First-principles data

Compound	Symmetry	Case	Functional	Result
Sr₂HfTiO₆	Pmm2	-	PBE	E_f -3.26 eV/atom
LaAsAl₂O₆	R32	-	PBE	cell volume per atom 10.7 Å3/atom
zincblende SiGe	-	external pressure of 3 GPa	revTPSS	cell volume per atom 20.8 Å3/atom
copper indium oxide (CuInO₂)	P4mm	-	HSE06	theoretical E_gap 0.00 eV
ScInN₂	R3̄m	-	PBE	electron effective mass m* 0.42 m₀
ZrTi₃Si₃Ge	Pm	-	LDA (VWN)	theoretical E_gap 0.00 eV
ZrTiBr₃Cl₃	P31m	ε_biax = -0.5% in the (0001) plane	PBE+D3(BJ)	DOS within ~0.2 eV of E_F 0.537 states/eV per atom; spin polarisation in the vicinity of the Fermi level 80.17 %; largest local spin magnetic moment μ_spin 0.322 μB; strain energy per atom 0.225 meV/atom; mean biaxial stress (tension positive) -0.134 GPa
Mo₃Ru₃P₂	Pm	-	PBEsol	cell volume per atom 14.0 Å3/atom